First-principles data

PBEsol predicts that Mo self-diffusion along the coincidence interface of Mo(110) with N-terminated WC-type TaN(0001) (matched at 15:14 surface cells, rotated by 0.4°, TaN strained by 1.4% and -0.7%) (remark: the same calculation in r2SCAN missed its lab check; an idealized interface) has an activation energy including any defect formation (along [-111]) of 4.25 eV and an activation energy including any defect formation (along [1-12]) of 3.65 eV.